Calculated properties

monoclinic sulfur(VI) oxide (SO$_3$) (P2$_1$/c), Ni$_\text{S}$, 1 in 8 by r²SCAN+rVV10 -> unit-cell parameter a 6.045 angstrom, lattice parameter b 4.099 angstrom, lattice parameter c 8.786 angstrom, ⟨d$_{NN}$⟩ (dopant site, 2-fold coordination) 1.610 angstrom, volume change per atom 0.563 %
orthorhombic Ca$_6$Mg$_5$Al (Immm) by DFT-r2SCAN -> unit-cell parameter a 5.531 angstrom, lattice parameter b 7.882 angstrom, lattice parameter c 16.61 angstrom, calculated density 1.784 g/cm³, average nearest-neighbour interatomic distance 3.342 angstrom, smallest interatomic separation 3.294 angstrom
tetragonal MnFeCoNi (I$\bar{4}$m2) by DFT-PBEsol -> unit-cell parameter a 3.461 angstrom, lattice parameter c 6.919 angstrom
hexagonal pentavanadium trisilicide (V$_5$Si$_3$) (P6$_3$/mcm) by DFT-r2SCAN -> unit-cell parameter a 7.086 angstrom, lattice parameter c 4.798 angstrom; vs experiment: a = 7.121, c = 4.832 Å (Mn5Si3 type)
rhombohedral Co$_2$AgCu$_2$ (R$\bar{3}$m), Mg$_\text{Ag}$, 1 in 7 by DFT-r2SCAN -> unit-cell parameter a 2.596 angstrom, lattice parameter c 31.90 angstrom, ⟨d$_{NN}$⟩ (dopant site, 12-fold coordination) 2.672 angstrom, volume change per atom -0.404 %
hexagonal Sc$_3$ZnAl$_3$Si$_2$ (P$\bar{6}$2m) by DFT-r2SCAN -> unit-cell parameter a 6.726 angstrom, lattice parameter c 3.933 angstrom, calculated density 3.635 g/cm³, average nearest-neighbour interatomic distance 2.620 angstrom, smallest interatomic separation 2.570 angstrom
monoclinic Al$_2$PN (Cm), O$_\text{P}$ (site 1 of 2), 1 in 9 by DFT-r2SCAN -> unit-cell parameter a 6.015 angstrom, lattice parameter b 10.42 angstrom, lattice parameter c 5.491 angstrom, volume change per atom -1.853 %
orthorhombic Mg$_5$Sb (Cmmm) by DFT-r2SCAN -> unit-cell parameter a 4.419 angstrom, lattice parameter b 14.02 angstrom, lattice parameter c 4.369 angstrom
monoclinic Y$_2$Pt$_6$Si (C2/m) by DFT-r2SCAN -> unit-cell parameter a 9.633 angstrom, lattice parameter b 5.586 angstrom, lattice parameter c 6.095 angstrom, calculated density 14.38 g/cm³, average nearest-neighbour interatomic distance 2.532 angstrom, angle β between the conventional lattice vectors a and c 104.2 degrees
L10 FeNi by DFT-PBEsol -> unit-cell parameter a 2.477 angstrom, lattice parameter c 3.543 angstrom, calculated density 8.753 g/cm³, average nearest-neighbour interatomic distance 2.477 angstrom, smallest interatomic separation 2.477 angstrom; vs experiment: a = 2.533, c = 3.582 Å (tetrataenite, tetraauricupride type, primitive tetragonal cell, Z=1); FeNi (tetrataenite, P4/mmm): density 8.275 g/cm³ (calculated from cell)
Ta3WRu2, (101) film, about 9 Å thick ({310} on the underlying cubic axes) by DFT-PBEsol -> unit-cell parameter a 3.175 angstrom, lattice parameter b 9.949 angstrom, average nearest-neighbour interatomic distance 2.619 angstrom, thickness excluding van der Waals radii 7.646 angstrom
Sn3Sb2Se6 (P-31m) by DFT-r2SCAN -> unit-cell parameter a 7.078 angstrom, lattice parameter c 7.346 angstrom
orthorhombic LaPS (Pnma), Ge$_\text{P}$, 1 in 8 by DFT-r2SCAN -> unit-cell parameter a 5.763 angstrom, lattice parameter b 5.657 angstrom, lattice parameter c 17.33 angstrom, ⟨d$_{NN}$⟩ (dopant site, 2-fold coordination) 2.363 angstrom, volume change per atom 0.765 %
Cd3SSeTe (#9) by DFT-r2SCAN -> unit-cell parameter a 13.10 angstrom, lattice parameter b 7.589 angstrom, lattice parameter c 8.355 angstrom
Ba2O (P4/nmm) by DFT-r2SCAN -> unit-cell parameter a 5.111 angstrom, lattice parameter c 9.569 angstrom, calculated density 3.862 g/cm³, average nearest-neighbour interatomic distance 2.528 angstrom, smallest interatomic separation 2.445 angstrom
rhombohedral Ta$_2$WMoO$_{11}$ (R3m) by r²SCAN+rVV10 -> unit-cell parameter a 5.642 angstrom, lattice parameter c 24.95 angstrom, calculated density 5.923 g/cm³, average nearest-neighbour interatomic distance 1.807 angstrom, average spacing between adjacent layers 8.316 angstrom